Calculated properties

compound  space group  system  theory  remark  formation energy [eV per atom]  lab value
GaVSe4  Pnc2  -  LDA  doubtful: it includes the strain energy of another functional's geometry  -0.44  -
La2Au6Si  P-3m1  -  r2SCAN+rVV10+SOC  -  -0.64  -
CrCoCuIn  P4/nmm  -  MS1  doubtful: it includes the strain energy of another functional's geometry  0.11  -
Zr4RuNi  P4/mmm  -  PET-OMat-S (machine-learned potential)  -  -0.34  -
Al2AsSb  Aem2  -  PBEsol+D3(BJ)  doubtful: it includes the strain energy of another functional's geometry  -0.18  -
Ti4FeZn  P4/mmm  -  PBEsol  -  -0.24  -
Nb2PtNi3  Pmm2  -  r2SCAN  -  -0.37  -
NbZrW2C4  P-1  -  HSE06  doubtful: it includes the strain energy of another functional's geometry  -0.32  -
tin sesquisulfide  R-3m  -  MS-B86bl  doubtful: it includes the strain energy of another functional's geometry  -0.27  Sn2S3 (Pnma): formation enthalpy -63 kcal/mol (298 K)
LaAlTa2O8  P2  -  PBEsol  -  -3.05  -
Rb3VSeTe3  R3m  -  rSCAN  doubtful: it includes the strain energy of another functional's geometry  -0.97  -
TiRhCoPb  F-43m  -  WC  not the ground state; doubtful: it includes the strain energy of another functional's geometry  -0.20  -
Fe2CuCo2NiGa2  P-4m2  -  vdW-DF-cx  doubtful: it includes the strain energy of another functional's geometry  -0.10  -
Na2Ga2GeSn  P-6m2  -  PBEsol  -  -0.08  -
Ti3Co2Cu2Al  Pmm2  -  PBEsol  -  -0.19  -
Cd2Hg2STe3  P3m1  -  r2SCAN+D4+SOC  -  -0.37  -
Ag2CdGeS3Te  Pc  -  HSE06  -  -0.37  -
Pb2Bi2S5  P3m1  P3m1 order with 21% unlike pairs  HSE06  doubtful: it includes the strain energy of another functional's geometry  -0.32  -
InSb4Te7  P-3m1  -  rev-vdW-DF2  -  -0.15  -
NbCr2InB4  Pmmm  -  r2SCAN+rVV10  -  -0.33  -
La2Cu2Zn  Immm  -  PBEsol  -  -0.20  -
LaTi7O12  Im-3  -  r2SCAN  doubtful: it includes the strain energy of another functional's geometry  -3.15  -
Ca6Al2O  Fm-3m  -  r2SCAN  -  -0.80  -
Co4PtNi3  C2/m  -  r2SCAN  doubtful: it includes the strain energy of another functional's geometry  0.00  -